Crystal	System	Theory	Remark	Isotropic ²⁹Si hyperfine coupling a [MHz]	Axial ²⁹Si hyperfine coupling b (A∥ = a + 2b) [MHz]
silicon-I	vanadium at an interstitial site, charge +2, spin 3/2, about Td symmetry, nucleus: Si with 4 Si at 2.35 to 2.36 Å, 5.96 Å from the atom with the most spin, mean of 12 alike	DD-PBE0 on HSE06 geometries	the isotropic part lacks core polarization	-1.26	-0.20